Calculated properties

orthorhombic Sc$_{3}$CoGe$_{2}$ [Pnma, No. 62] | r2SCAN | mean Bader charge on scandium atoms 1.49 e | mean Bader charge on cobalt atoms -0.99 e | mean Bader charge on germanium atoms -1.73 e
orthorhombic CeRhGe [Pnma, No. 62] | r2SCAN | mean Bader charge on cerium atoms 1.32 e | mean Bader charge on rhodium atoms -0.90 e | mean Bader charge on germanium atoms -0.42 e